{"formula": "tetragonal Pd3NdH4", "sg": "P-42_1m", "xc": "HSE06+D3", "remark": "4f levels left out", "calculated direct gap Eg^dir [eV]": 0.34}
{"formula": "Mn3CoNi2", "sg": "C2/m", "xc": "r2SCAN", "V/N [Å³ per atom]": 12}
{"formula": "cubic Mg6CuLiO8", "sg": "Fm-3m", "xc": "HSE06", "magnetization M [Bohr magnetons per atom]": 0.0}
{"formula": "monoclinic TaS3", "sg": "P2_1/m", "case": "spin polarization neglected", "observed": "TaS3 (orthorhombic, C2221): band gap = 0.14 eV (Peierls gap 2Δ of the charge-density-wave state)", "xc": "r2SCAN", "calculated bandgap [eV]": 0.2}
{"formula": "triclinic Ga6CoO", "sg": "P-1", "xc": "r2SCAN", "calculated density [g/cc]": 6.38, "E_compound − E_competing phases [meV atom⁻¹]": 73, "cohesion energy [eV per atom]": 3.54, "DOS at the Fermi level [per eV per atom]": 0.21}
{"formula": "TiGe2N4", "sg": "P21/m", "case": "no spin", "xc": "r2SCAN", "calculated density [g/cc]": 4.58, "cohesion energy [eV per atom]": 5.10}
{"formula": "rocksalt ZnO", "sg": "Fm-3m", "xc": "derived from AFQMC on cohesion (with the RPA's size correction)", "correlation component E_coh^corr of the cohesive energy [eV per atom]": 1.64}
{"formula": "monoclinic Nb5Sr4O15", "sg": "C2/m", "xc": "r2SCAN", "bulk modulus B [GPa]": 196}
{"formula": "monoclinic AuGeSe3", "sg": "P2_1/c", "xc": "r2SCAN+rVV10", "calculated density [g/cc]": 6.22, "E_compound − E_competing phases [meV atom⁻¹]": 55, "cohesion energy [eV per atom]": 3.36}
{"formula": "tetragonal Mn3Dy2Si5", "sg": "P4/mnc", "xc": "r2SCAN", "remark": "4f moments left out; the magnetic order is undecided", "maximum local magnetic moment [Bohr magnetons]": 2.45, "volume magnetization μ0M [T]": 0.13, "magnitude of the spin polarisation of the Fermi-level density of states [%]": 12, "energy of the lowest non-ferromagnetic order relative to the ferromagnetic state [meV per magnetic atom]": -59}
{"formula": "monoclinic CuCeCl6", "sg": "P2/c", "xc": "r2SCAN+U", "calculated density [g/cc]": 3.40}
{"formula": "Y2PtO5", "sg": "P21/c", "xc": "r2SCAN", "V/N [Å³ per atom]": 13}